DFT results

Task: estimate the TPSSh result for Mg3ZnPb2S4Se2 in P1 (+0.75% (001) biaxial strain).
Answer: computed electronic band gap 2.57 eV

Task: estimate the HSE06+D3 result for ordered C2Se0.5S2.5 in Pc (at a pressure of 2 GPa).
Answer: computed electronic band gap 1.57 eV

Task: estimate the HSE result for the strontium palladium germanide SrPdGe3 in I4mm.
Answer: computed electronic band gap 0.00 eV
Experiment gives it a band gap of 0 eV (BaNiSn3 type, a metal, no gap).

Q: What does HSE06+D3(BJ) give for the titanium platinum selenide Ti2PtSe6 in C2/m (at a pressure of 4.5 GPa)?
A: The computed electronic band gap is 0.00 eV.

Task: estimate the HSEsol result for intermetallic YbCoIn2 in Cmcm.
Answer: computed electronic band gap 0.00 eV

Q: What does HSE give for ordered PbS0.6Se0.4 in Immm?
A: The computed electronic band gap is 0.68 eV.

Q: What does HSE06+D3 give for β-acetonitrile (C2H3N) in Cmc21 (+3% axial strain in the [010] direction)?
A: The computed electronic band gap is 8.15 eV.

Task: estimate the HSE result for intermetallic La2PdAuAg4 in P1 (ordering with P1 symmetry, 67% of pairs unlike).
Answer: computed electronic band gap 0.00 eV

Task: estimate the r²SCAN+rVV10 result for Ga2PN in Amm2.
Answer: computed electronic band gap 0.18 eV

Q: What does GGA-PBEsol give for intermetallic Zn6Sn in R-3m?
A: The computed electronic band gap is 0.00 eV.

Q: What does GGA-PBEsol give for the magnesium cadmium mercury selenide MgCdHg2Se4 in P3m1 (ordering with P3m1 symmetry, 40% of pairs unlike)?
A: The computed electronic band gap is 0.00 eV.

Q: What does mBEEF give for Sn4SeS3Te4 in Cm (+3.6% shear strain between [010] and [100])?
A: The computed electronic band gap is 0.00 eV.

Q: What does HSE give for cubic BN (+3.6% shear deformation between [110] and [001])?
A: The computed electronic band gap is 5.69 eV.
Experiment gives unstrained BN (zincblende, F-43m) a band gap of 6.4 eV (300 K, indirect).

Task: estimate the GGA-PBEsol result for ordered WSi1.5Ge0.5 in Amm2 (-1.2% axial strain in the [100] direction).
Answer: computed electronic band gap 0.00 eV

Task: estimate the GW (G0W0@HSE06) result for Ba6TiO8 in Fm-3m.
Answer: computed electronic band gap 3.53 eV

Q: What does optB88-vdW give for CFN in I4mm?
A: The computed electronic band gap is 5.65 eV.

Task: estimate the r²SCAN+D3(BJ) result for Hf4S2Se5Te in P3m1.
Answer: computed electronic band gap 0.00 eV

Task: estimate the SCAN+rVV10 result for the hafnium titanium germanide HfTiGe in P4/nmm (in the HfTiSi lattice).
Answer: computed electronic band gap 0.00 eV

Task: estimate the GFN1-xTB (tight binding) result for HfTi3O8 in Immm (+1.6% uniaxial strain along [100], other dimensions held).
Answer: computed electronic band gap 1.48 eV

Task: estimate the HSE result for Pb2CrWO6 in Fm-3m (-0.8% uniaxial strain along [110]).
Answer: computed electronic band gap 0.00 eV

Task: estimate the PBEsol+D3(BJ) result for the magnesium cadmium zinc sulfide Mg2CdZnS4 in P3m1 (ordering with P3m1 symmetry, 30% of pairs unlike).
Answer: computed electronic band gap 1.95 eV

Task: estimate the HSEsol result for Al6Te2Se3S in P3m1 (+1% biaxial strain in the (0001) plane).
Answer: computed electronic band gap 1.71 eV

Task: estimate the HSE result for MoS3 in P63.
Answer: computed electronic band gap 0.88 eV

Task: estimate the PBEsol+DMFT result for BaRh2Sn in P63/mmc.
Answer: computed electronic band gap 0.00 eV